Calculated properties

Compound	Symmetry	System	Functional	Average volume per atom [Å³/atom]
HgAgNaSiSeTe3	P1	-	r²SCAN	31.2
ordered Ga0.8Al0.2	C2/m	-	r²SCAN	17.3
scandium hafnium nitride Sc3HfN4	Cmmm	-	MS1	11.5
ThCdNAs	R-3m	+0.75% uniaxial strain along [11-20]	GGA-PBEsol	20.3
barium scandium oxide Ba2Sc2O5	P4/mmm	pressure: 9 GPa	r²SCAN	14.7
Fe2CrCSn	P4/mmm	-1.5% [001] uniaxial strain	mBEEF	12.1
Ca-Cu-Al compound CaCuAl	I4/mmm	-	GGA-PBEsol	21.0
Sn2TeS2	C2/m	-	optPBE-vdW	27.5